Simulation summary

1. Ni3Ge [I4/mmm], (1 0 0)-oriented surface, 3.6 Å film: WC (remark: doubtful: it includes the strain energy of another functional's geometry) γ_surf 2.11 J m⁻²
2. Sr2Au2Bi [P4/mbm]: r2SCAN+SOC heat of formation -0.81 eV per atom
3. Rb2SnBr2Cl4 [I4/mmm]: r2SCAN static dielectric constant 7.2
4. SnH2F2 [P2_1]: rVV10 a 5.241 angstrom, lattice parameter b 5.229 angstrom, cell parameter along the c axis 5.694 angstrom
5. Y3PbC [Pm-3m], Sb_Pb, 1 in 8: r2SCAN+SOC substitution energy E_sub -0.31 eV
6. BaRh2In [P6_3/mmc], (10-10)-oriented surface, 4.0 Å film: HISS work function Φ 2.55 eV
7. HfPt4In [P2_1/m]: HSE06 density of states N(E) averaged over approximately E_F ± 0.4 eV 0.243 states/eV per atom
8. Cs2CrF6 [Fm-3m], (1 1 0)-oriented surface, 6.3 Å film: r2SCAN+rVV10 maximum atom-resolved spin moment 1.698 μ_B
9. AgAlS2 [P3m1], Hg_Ag, 1 in 9: HSE06 calculated largest E_g near the Fermi energy 1.363 eV, calculated occupied-unoccupied gap 0.000 eV [experiment: undoped AgAlS2 (chalcopyrite, I-42d): band gap = 3.13 eV]
10. W3Mo5 [P4mm], Fe_Mo (site 2 of 4), 1 in 20: r2SCAN+rVV10 density of states N(E) averaged over approximately E_F ± 0.4 eV 0.522 states/eV per atom, near-E_F spin polarization 2.09 %, net spin magnetization integrated over the cell 3.113 μ_B, maximum atom-resolved spin moment 2.891 μ_B
11. CaCo6As4 [P-6m2]: PBEsol density of states N(E) averaged over approximately E_F ± 0.4 eV 0.694 states/eV per atom
12. L21 ZrCu2In, (1 1 0)-oriented surface, 6.7 Å film: r2SCAN density of states N(E) averaged over approximately E_F ± 0.2 eV 0.621 states/eV per atom
13. LuB2C [Pbam], neutral V_Lu, 32-atom cell, from the pure elements: HSE06 (remark: doubtful: it includes the strain energy of another functional's geometry) ΔE_f 4.17 eV
14. YbAl2Si2 [P-3m1], (11-20)-oriented surface, 12.4 Å film: r2SCAN work function Φ 3.84 eV
15. LaCeCoNiN [Imma]: SevenNet-l3i5 (machine-learned potential) S-wave velocity of the polycrystalline material 2.000 km/s, elastic-constant Debye temperature T_D 255.0 K
16. Hf6FeNi [I4/mmm]: vdW-DF3-opt1 density of states N(E) averaged over approximately E_F ± 0.2 eV 1.058 states/eV per atom